{"formula": "low-density a-InGaZnO4 (5.24 g/cm³) with interstitial H", "xc": "HSE06 (relaxed in HSE06)", "remark": "a learned potential made the glass; the activation energy is too high, to judge by measurements", "standard deviation over samples of the long-range migration barrier from the deepest site (charge +1) [eV]": 0.13}